{"formula": "Ag2LiO3", "sg": "Pmmn, no. 59", "case": "spin-orbit: if heavy", "xc": "r²SCAN", "electrical resistivity due to phonon scattering at 300 K in the direction of highest conductivity (r²SCAN plus any spin-orbit coupling correction) [μΩ-cm]": 11.73, "maximum-to-minimum directional resistivity ratio from r2SCAN with any spin-orbit coupling correction": 24.94, "Ziman resistivity ρe-ph at T = 77 K (r²SCAN plus SOC correction, if any) [μΩ-cm]": 3.82, "d ln ρe-ph/dT at T = 300 K (r2SCAN, SOC-corrected where applicable) [% per K]": 0.412, "Drude momentum relaxation time of electrons at 300 K in r2SCAN, with any spin-orbit coupling correction included [fs]": 10.4, "unscreened plasma frequency (r2SCAN, spin-orbit corrected where applicable) [eV]": 3.80}
{"formula": "MoRuV2", "sg": "Fm-3m, no. 225", "case": "spin-orbit: if heavy", "xc": "r²SCAN", "electrical resistivity due to phonon scattering at 300 K in the direction of highest conductivity (r²SCAN plus any spin-orbit coupling correction) [μΩ-cm]": 15.26, "maximum-to-minimum directional resistivity ratio from r2SCAN with any spin-orbit coupling correction": 1.00, "Ziman resistivity ρe-ph at T = 77 K (r²SCAN plus SOC correction, if any) [μΩ-cm]": 1.45, "d ln ρe-ph/dT at T = 300 K (r2SCAN, SOC-corrected where applicable) [% per K]": 0.393, "Drude momentum relaxation time of electrons at 300 K in r2SCAN, with any spin-orbit coupling correction included [fs]": 20.0, "unscreened plasma frequency (r2SCAN, spin-orbit corrected where applicable) [eV]": 4.01}
{"formula": "AgBaMg4", "sg": "Pmma, no. 51", "xc": "r²SCAN", "electrical resistivity due to phonon scattering at 300 K in the direction of highest conductivity (r²SCAN plus any spin-orbit coupling correction) [μΩ-cm]": 20.66}
{"formula": "ReB2-type B2Ru", "case": "spin-orbit: if heavy", "xc": "r²SCAN", "electrical resistivity due to phonon scattering at 300 K in the direction of highest conductivity (r²SCAN plus any spin-orbit coupling correction) [μΩ-cm]": 16.03, "maximum-to-minimum directional resistivity ratio from r2SCAN with any spin-orbit coupling correction": 5.88, "Ziman resistivity ρe-ph at T = 77 K (r²SCAN plus SOC correction, if any) [μΩ-cm]": 3.22, "d ln ρe-ph/dT at T = 300 K (r2SCAN, SOC-corrected where applicable) [% per K]": 0.429, "Drude momentum relaxation time of electrons at 300 K in r2SCAN, with any spin-orbit coupling correction included [fs]": 10.0, "unscreened plasma frequency (r2SCAN, spin-orbit corrected where applicable) [eV]": 3.70}
{"formula": "Ni3PdAs4", "sg": "P-3m1", "case": "spin-orbit: if heavy", "xc": "r²SCAN", "electrical resistivity due to phonon scattering at 300 K in the direction of highest conductivity (r²SCAN plus any spin-orbit coupling correction) [μΩ-cm]": 22.85, "maximum-to-minimum directional resistivity ratio from r2SCAN with any spin-orbit coupling correction": 1.33, "Ziman resistivity ρe-ph at T = 77 K (r²SCAN plus SOC correction, if any) [μΩ-cm]": 4.94, "d ln ρe-ph/dT at T = 300 K (r2SCAN, SOC-corrected where applicable) [% per K]": 0.349, "Drude momentum relaxation time of electrons at 300 K in r2SCAN, with any spin-orbit coupling correction included [fs]": 5.9, "unscreened plasma frequency (r2SCAN, spin-orbit corrected where applicable) [eV]": 5.78}
{"formula": "Sc5SiS4", "sg": "I4/m", "case": "spin-orbit: if heavy", "xc": "r²SCAN", "electrical resistivity due to phonon scattering at 300 K in the direction of highest conductivity (r²SCAN plus any spin-orbit coupling correction) [μΩ-cm]": 19.28, "maximum-to-minimum directional resistivity ratio from r2SCAN with any spin-orbit coupling correction": 1.23, "resistivity due to phonon scattering at 77 K, calculated with Ziman's formula [μΩ-cm]": 2.38, "d ln ρe-ph/dT at T = 300 K (r2SCAN, SOC-corrected where applicable) [% per K]": 0.386, "Drude momentum relaxation time of electrons at 300 K in r2SCAN, with any spin-orbit coupling correction included [fs]": 9.7, "unscreened plasma frequency (r2SCAN, spin-orbit corrected where applicable) [eV]": 4.79}
{"formula": "AlB4Y", "sg": "Cmmm, no. 65", "case": "spin-orbit: if heavy", "xc": "r²SCAN", "electrical resistivity due to phonon scattering at 300 K in the direction of highest conductivity (r²SCAN plus any spin-orbit coupling correction) [μΩ-cm]": 6.28, "maximum-to-minimum directional resistivity ratio from r2SCAN with any spin-orbit coupling correction": 3.21, "Ziman resistivity ρe-ph at T = 77 K (r²SCAN plus SOC correction, if any) [μΩ-cm]": 0.48, "temperature coefficient of the phonon-limited resistivity at 300 K [% per K]": 0.544, "Drude momentum relaxation time of electrons at 300 K in r2SCAN, with any spin-orbit coupling correction included [fs]": 24.4, "unscreened plasma frequency (r2SCAN, spin-orbit corrected where applicable) [eV]": 4.27}
{"formula": "InMgRh", "sg": "Fdd2, no. 43", "xc": "r²SCAN", "electrical resistivity due to phonon scattering at 300 K in the direction of highest conductivity (r²SCAN plus any spin-orbit coupling correction) [μΩ-cm]": 18.96}